DFT results

formula	case	theory	remark	lg(k_upper / s⁻¹) at 300 °C, 100 Pa of N2
gas-phase reaction AlH2(Me-amd) → AlH2 + Me-amd	Me-amd: N,N'-dimethylacetamidinate	a collision-limit estimate on ωB97M-V//PBE0-D3(BJ) with Lindemann falloff	not checked against measurements	-27.2
gas-phase reaction SiH(CH3)3 → Si(CH3)3 + H	-	a collision-limit estimate on ωB97M(2)//PBE0-D3(BJ) with Lindemann falloff	not checked against measurements	-19.3
gas-phase reaction AlFI2 → AlI2 + F	-	a collision-limit estimate on PBE0-D3(BJ) with Lindemann falloff	not checked against measurements	-39.8
the gas-phase reaction Rh(acac)(cod) → Rh(cyclo[CH2CH2CHCHCH2CHCHCH])(acac) + H	acac: acetylacetonate, cod: 1,5-cyclooctadiene	a collision-limit estimate on ωB97M(2)//PBE0-D3(BJ) with Lindemann falloff	not checked against measurements	-16.5
the gas-phase reaction Co(EtCp)2 → Co(EtCp)(CH3) + cyclo[C(CH2)CHCHCHCH]	-	transition-state theory on PBE0-D3(BJ) with Lindemann falloff	the same calculation in ωB97M-V missed its lab check on main-group rates; the saddle lies below the separated products; a ground state's spin is unsure; a bond opens before this saddle, over an unknown barrier; the products need a change of spin	-9.6
gas-phase reaction SiH3OCH(CH3)2 → SiH2OCH(CH3)2 + H	-	a collision-limit estimate on PBE0-D3(BJ) with Lindemann falloff	not checked against measurements	-16.4
gas-phase reaction SiH3OCH(CH2N(CH3)2)(CH3) → SiH3OCH(CH2NCH3)(CH3) + CH3	-	a collision-limit estimate on ωB97M(2)//PBE0-D3(BJ) with Lindemann falloff	not checked against measurements	-10.7
gas-phase reaction AlH2(EtCp) → AlH2(CH3) + cyclo[C(CH2)CHCHCHCH]	-	transition-state theory on ωB97M(2)//PBE0-D3(BJ) with Lindemann falloff	the same calculation in ωB97M-V missed its lab check on main-group rates; a bond opens before this saddle, over an unknown barrier	-6.6
gas-phase reaction Sc(Me-amd)Cp2 → Sc(Me-amd)Cp + Cp	Me-amd: N,N'-dimethylacetamidinate	a collision-limit estimate on CCSD(T)//PBE0-D3(BJ) with Lindemann falloff	not checked against measurements	-17.2
gas-phase reaction Al(MeCp)I2 → AlI2 + MeCp	-	a collision-limit estimate on ωB97M-V//PBE0-D3(BJ) with Lindemann falloff	not checked against measurements	-10.0
gas-phase reaction Rh(CH2CHCH2)(CO)2 → Rh(CH2CHCH2)(CO) + CO	-	a collision-limit estimate on PBE0-D3(BJ) with Lindemann falloff	not checked against measurements	0.0
gas-phase reaction SiI(CH3)3 → SiI(CH3)2 + CH3	-	a collision-limit estimate on PBE0-D3(BJ) with Lindemann falloff	not checked against measurements	-14.3